Computed values

Ti₂Sn₃S₆Se₄ in C2/m, 2D slab, 2-layer stack by rVV10 → vacuum work function 6.07 eV
Ba₇Sr₄Ca, (101̄0) slab, thickness ≈ 12 Å, indices referred to the ordered cell by DFT-PBEsol → vacuum work function 2.48 eV
PdSnSe₃ in P2₁/m, 2D slab, 2-layer stack by HSE12s → vacuum work function 5.30 eV
CaLa₂Ni₂ in Cmmm, (110) facet, 12.1 Å thick layer by DFT-r2SCAN → vacuum work function 2.56 eV
Y3Pt2Ni in P21/m, (100) surface, 10.9 Å film by r2SCAN+rVV10 → vacuum work function 3.09 eV
BaPtPdIn₂ in P4/nmm, (100) facet, 7.1 Å thick layer by MS0 (remark: doubtful: the cells may differ in a second way, such as a distortion that only some of them made, so their differences needn't come from the stated change) → vacuum work function 3.53 eV
TiIrGe in P-6m2, (11-20) surface, 4.2 Å film by DFT-r2SCAN → vacuum work function 4.53 eV
MgScIrNi in F4̄3m, (110) facet, 8.8 Å thick layer by DFT-r2SCAN → vacuum work function 3.96 eV
BaPdAs, (112̄0) slab, approximately 9 Å thick, with Pt on the outermost Pd sites by vdW-DF2 → vacuum work function 3.70 eV
V3CoNi2Si3 in P3m1, (11-20) surface, 7.4 Å film by DFT (LDA) → vacuum work function 4.35 eV
Hf₆CN₂ in P3̄1m, (112̄0) facet, 8.3 Å thick layer by DFT-PBEsol → vacuum work function 3.40 eV
HfNiGa in P-62m, (10-10) surface, 5.9 Å film by DFT-HSE06 → vacuum work function 4.10 eV